Calculated properties

| Formula | Space group | Case | Method | Atomic volume [Å3/atom] |
|---|---|---|---|---|
| CdB2HfO6 | R-3, no. 148 | (0001) plane strained biaxially by +1.6% | DFT-PBEsol | 10.9 |
| ordered MoS0.75Se1.25 | P3m1, no. 156 | P3m1 configuration, 25% heteroatomic pairs | PET-MAD-S 1.6+D3(BJ) (machine-learned potential) | 19.5 |